1. HfS2, freestanding sheet, biaxial strain ε_∥ = -1.5%: DFT (PBEsol) ionization energy 6.1 eV
2. PtO2, sheet: r2SCAN meta-GGA ionization energy 7.3 eV
3. In2Sc2SeS3Te2, freestanding sheet: r2SCAN meta-GGA (remark: doubtful) ionization energy 5.8 eV
4. PtTe2, freestanding sheet, uniaxial strain of +2.25% parallel to the shortest primitive vector, no Poisson relaxation: DFT (PBE) ionization energy 4.8 eV
5. GaIn3Te4, freestanding sheet, biaxial strain ε_∥ = +4.5%: DFT (PBE) ionization energy 5.3 eV
6. PtSn2SSe5, freestanding sheet, biaxial strain ε_∥ = +4.5%: DFT (PBEsol) (remark: doubtful) ionization energy 6.1 eV
7. PbO, freestanding sheet, uniaxial strain ε_yy = -2.4%, y in-plane and ⊥ shortest lattice vector: DFT (PBE) ionization energy 4.7 eV
8. MoSeTe, freestanding sheet, biaxial strain ε_∥ = -1.5%: rSCAN (remark: doubtful) ionization energy 4.9 eV
9. WMoSe4, sheet, +3.6% uniaxial strain in its plane, at right angles to a shortest lattice vector: DFT (PBE) ionization energy 5.2 eV
10. Sb2Te3, freestanding sheet: HSE03 ionization energy 5.1 eV
11. PtSnS2Se2, freestanding sheet: rVV10 (remark: doubtful) ionization energy 6.0 eV
12. InSe, freestanding sheet, biaxial strain ε_∥ = -0.5%: vdW-DF-cx ionization energy 6.2 eV